First-principles data

DFT (PBE) run on Ni3Cu3Sn2 (space group Amm2), +2.4% biaxial strain in the (001) plane finished: density of states within about 0.2 eV of the Fermi level = 0.540 states/eV per atom
PW91 run on LiCu (space group Pm-3m), using the LiAu cell parameters finished: density of states within about 0.2 eV of the Fermi level = 0.299 states/eV per atom, mean Fermi velocity = 8.397 10⁵ m/s
DFT (PBEsol) run on rutile NbO2 finished: density of states within about 0.2 eV of the Fermi level = 0.495 states/eV per atom, shear modulus (Hill average) = 99.15 GPa, Young's modulus (Hill average) = 263.2 GPa, elastic constant C11 = 339.0 GPa, elastic constant C12 = 257.6 GPa, elastic constant C13 = 183.2 GPa [experiment: NbO2 (tetragonal, I41/a): shear modulus = 97.19 GPa (296 K, Hill average from single-crystal constants, ultrasonic pulse)]
r2SCAN meta-GGA run on C54 TiSi2 (space group Fddd) (remark: doubtful: the average over energy may be far from the value at the Fermi level itself, and can even change the other way) finished: density of states within about 0.2 eV of the Fermi level = 0.346 states/eV per atom
DFT-LDA run on HfNbW2Mo2 (space group Imm2) finished: density of states within about 0.2 eV of the Fermi level = 0.582 states/eV per atom
DFT-LDA run on CoNbAl6 (space group C2/m), using the TiNbAl6 cell parameters finished: density of states within about 0.2 eV of the Fermi level = 0.496 states/eV per atom
DFT (PBEsol) run on ordered PtNiSi0.5Ge1.5 (space group Pm), (001) in-plane biaxial strain of +3%, no out-of-plane cell relaxation finished: density of states within about 0.2 eV of the Fermi level = 0.343 states/eV per atom, energy relative to the unstrained cell = 27.79 meV/atom, mean in-plane stress, positive in tension = 9.731 GPa
r2SCAN meta-GGA run on PbCuSe2 (space group P4/mmm) finished: density of states within about 0.2 eV of the Fermi level = 0.580 states/eV per atom, mean Fermi velocity = 5.227 10⁵ m/s
PBEsol+D3(BJ) run on AgIn (space group P4/mmm), (110) in-plane biaxial strain of +3%, no out-of-plane cell relaxation finished: density of states within about 0.2 eV of the Fermi level = 0.347 states/eV per atom, mean Fermi velocity = 12.23 10⁵ m/s
DFT-LDA run on HfTaCSi (space group R3m) finished: density of states within about 0.2 eV of the Fermi level = 0.653 states/eV per atom, mean Fermi velocity = 3.899 10⁵ m/s
r2SCAN+rVV10 run on Sr2SnNbO6 (space group P4/mmm) finished: density of states within about 0.2 eV of the Fermi level = 0.347 states/eV per atom
DFT (PBEsol) run on RuCoNiSi6 (space group Imm2) finished: density of states within about 0.2 eV of the Fermi level = 0.374 states/eV per atom
RPBE run on LaPbAlNbO6 (space group F-43m), -4.5% biaxial strain in the (001) plane finished: density of states within about 0.2 eV of the Fermi level = 0.443 states/eV per atom
DFT (PBE) run on Hf2W2CN3 (space group P-6m2) finished: density of states within about 0.2 eV of the Fermi level = 0.448 states/eV per atom
DFT-LDA run on Co2P2S3Se3 (space group R3) finished: density of states within about 0.2 eV of the Fermi level = 0.193 states/eV per atom
DFT (PBE) run on Sr2ZrRuO6 (space group I4/m), uniaxial strain ∥ [001]: +2% finished: density of states within about 0.2 eV of the Fermi level = 0.279 states/eV per atom, spin polarisation near the Fermi level = -99.07 %, largest spin moment on one atom = 1.409 μB, energy relative to the unstrained cell = 4.240 meV/atom, uniaxial stress, positive in tension = 4.995 GPa
PW91 run on RhIrO4 (space group Cmmm), (100) in-plane biaxial strain of +2%, no out-of-plane cell relaxation finished: density of states within about 0.2 eV of the Fermi level = 0.566 states/eV per atom, energy relative to the unstrained cell = 17.07 meV/atom, mean in-plane stress, positive in tension = 11.81 GPa
r2SCAN meta-GGA run on L12 Fe3Pt (space group Pm-3m) finished: density of states within about 0.2 eV of the Fermi level = 0.991 states/eV per atom, mean Fermi velocity = 2.865 10⁵ m/s, spin polarisation near the Fermi level = -73.51 %, largest spin moment on one atom = 3.090 μB [experiment: ordered moment = 2.7 μB (ordered fcc, for Fe)]
r2SCAN meta-GGA run on WVCN (space group Pm), using the WNbCN cell parameters finished: density of states within about 0.2 eV of the Fermi level = 0.620 states/eV per atom
DFT-LDA run on Fe2Co2Ni (space group I4mm) finished: density of states within about 0.2 eV of the Fermi level = 1.375 states/eV per atom, spin polarisation near the Fermi level = -61.48 %, largest spin moment on one atom = 2.466 μB
r2SCAN meta-GGA run on Th3Si2 (space group P4/mbm) finished: density of states within about 0.2 eV of the Fermi level = 0.793 states/eV per atom
DFT (PBE) run on Sr2TiMnO6 (space group P4/mmm), -0.8% equibiaxial strain in (001) (remark: not the ground state; doubtful) finished: density of states within about 0.2 eV of the Fermi level = 0.078 states/eV per atom, spin polarisation near the Fermi level = 65.23 %
DFT (PBEsol) run on ordered Sn0.125Ge0.875 (space group Amm2), +2% uniaxial deformation along [100], cell otherwise fixed finished: density of states within about 0.2 eV of the Fermi level = 0.050 states/eV per atom, energy relative to the unstrained cell = 3.214 meV/atom, uniaxial stress, positive in tension = 2.204 GPa
DFT-LDA run on MnCoAgSn (space group F-43m), uniaxial strain ∥ [111]: +1.6% finished: density of states within about 0.2 eV of the Fermi level = 0.807 states/eV per atom, mean Fermi velocity = 3.479 10⁵ m/s, spin polarisation near the Fermi level = -28.82 %, largest spin moment on one atom = 3.264 μB, energy relative to the unstrained cell = 1.148 meV/atom, uniaxial stress, positive in tension = 1.335 GPa